Compound  Symmetry  Case  Method  Remark  Electron affinity [eV]  expt.
Sr2P  R-3m  (11-20) slab, 8.8 Å thick film  r2SCAN+SOC  -  2.43  -
stishovite (SiO2)  -  (001) slab, 9.4 Å thick film  HSE06 hybrid DFT  -  3.36  SiO2 (amorphous): electron affinity = 0.9 eV (298 K)
ilmenite-type CaSnO3  -  (10-11) slab, 13.6 Å thick film  DFT (PBEsol)  -  2.98  -
PdSnS  Pca21  (010) slab, 12.2 Å thick film  r2SCAN meta-GGA  doubtful: this method may have relaxed the cell to another structure than the given one  4.35  -
AuCoO2  R-3m  (11-20) slab, 12.9 Å thick film  HSE06 hybrid DFT  -  4.14  -
GaAl2N3  P31m  (10-10) surface, 4.7 Å film  sX-LDA  -  3.67  -
Sr2ScSbO6  -  film with its surfaces parallel to the (010) planes, roughly 11 angstroms thick  r2SCAN meta-GGA  -  3.48  -
InAl3N2P2  P3m1  (11-20) surface, 8.8 Å film  DFT (PBEsol)  -  4.26  -
Rb5H3Cl2  C2/m  (100) surface, 6.2 Å film  DFT (PBEsol)  -  1.28  -
CdO  -  film with its surfaces parallel to the (110) planes, ~11 Å thick, outermost Cd replaced by Mg  HSE06 hybrid DFT  -  3.82  -
AgNO3  P21212  (001) slab, 15.3 Å thick film  r2SCAN meta-GGA  -  4.23  -
MgCd2Zn2Se5  R3m  (11-20) slab, 4.1 Å thick film  HSE03  -  3.38  -
Rb2NaMnO4  P21/m  (010) slab, 14.9 Å thick film  r2SCAN+rVV10  -  2.33  -
HfZrTi2S8  -  sheet  DFT (PBEsol)  -  5.70  -
CaTiSb2  R3m  (11-20) slab, 4.0 Å thick film  DFT (PBEsol)  -  3.96  -
Cs2KCrBr6  Fm-3m  (110) slab, 15.7 Å thick film  r2SCAN+rVV10  -  4.19  -